Sr$_{5}$BaO$_{6}$ (C2/m) | r²SCAN | formation energy: -2.93 eV per atom